* Zr3CuGa5 (space group P-62m): PET-OMat-S (machine-learned potential) bulk elastic modulus 105 GPa
* La4CuZn (space group P4/mmm): DFT (PBEsol) bulk elastic modulus 29 GPa
* Nb2CSi (space group Pmm2): PET-MAD-S 1.6 (machine-learned potential) bulk elastic modulus 182 GPa
* CsKOsO4 (space group I-4): HISS+SOC bulk elastic modulus 16 GPa
* Ca2MgO3 (space group P-3m1): DFT (PBEsol) bulk elastic modulus 126 GPa
* Pd4Zn2GaSn (space group P4/mmm): DFT (PBEsol) bulk elastic modulus 158 GPa
* CaLaAuIn (space group F-43m): HSE06 hybrid DFT bulk elastic modulus 51 GPa
* BaSrMo2O8 (space group I-4m2): DFT (PBEsol) bulk elastic modulus 61 GPa
* Ti3Mo2Ni (space group P4/mmm): HSE06 hybrid DFT bulk elastic modulus 178 GPa
* fcc La (space group Fm-3m): DFT (PBEsol) bulk elastic modulus 27 GPa [experiment: bulk modulus 24.8 GPa (fcc)]
* Ti2RuZn (space group P4/mmm): DFT (PBEsol) bulk elastic modulus 169 GPa
* ordered Na0.5Cs0.5BaCl3 (space group R3): DFT (PBEsol) bulk elastic modulus 17 GPa
* Cd2Zn5S4Se3 (space group R3m): DFT (PBEsol) bulk elastic modulus 66 GPa
* ZrRuRh2B (space group P4/mmm): MACE-MPA-0 (machine-learned potential) bulk elastic modulus 230 GPa
* HfNbTi2C4 (space group P2/m): PET-OMat-S (machine-learned potential) bulk elastic modulus 251 GPa
* Ti6Ga2As (space group P-62m): PET-OMAD-S (machine-learned potential) bulk elastic modulus 121 GPa
* MgGa2Se4 (magnesium gallium selenide) (space group P-42m): DFT (PBEsol) bulk elastic modulus 40 GPa
* La4CuGa (space group P4/mmm): DFT (PBEsol) bulk elastic modulus 32 GPa
* NiAlCu2 (space group I-4m2): MACE-MPA-0 (machine-learned potential) bulk elastic modulus 146 GPa
* ordered Sn0.4Si0.4Ge0.2 (space group R3m): PET-OMat-S (machine-learned potential) bulk elastic modulus 53 GPa
* ScZrGe2As2 (space group P4mm): r2SCAN meta-GGA bulk elastic modulus 95 GPa
* Ag2PbZrS2Se2 (space group C2): PET-MAD-S 1.6 (machine-learned potential) bulk elastic modulus 26 GPa
* NaLiSe (space group P4/nmm): DFT-LDA bulk elastic modulus 36 GPa
* ordered Hg0.25Cd0.75Se0.5Te0.5 (space group Cmm2): DFT (PBEsol) bulk elastic modulus 45 GPa
* Ra2ZnF6 (space group P-3m1): PET-MAD-S 1.6 (machine-learned potential) bulk elastic modulus 70 GPa
* Ni2AuGa (space group P4/mmm): PET-OMat-S (machine-learned potential) bulk elastic modulus 159 GPa
* BaLa2HfO6 (space group R3): DFT (PBEsol) bulk elastic modulus 106 GPa
* Hf2N2S (space group I4/mmm): DFT (PBEsol) bulk elastic modulus 135 GPa
* Hf4ZnGaO2 (space group P-6m2): DFT (PBEsol) bulk elastic modulus 153 GPa
* TiMoPtAl (space group Pmmm): EAM (force field) (remark: doubtful: it relaxed to a cell whose proportions differ from the given one's by over 8%) bulk elastic modulus 145 GPa
* Co4Pt (space group Immm): EAM (force field) bulk elastic modulus 185 GPa
* Au4Al3 (space group I4/mmm): DFT (PBEsol) bulk elastic modulus 136 GPa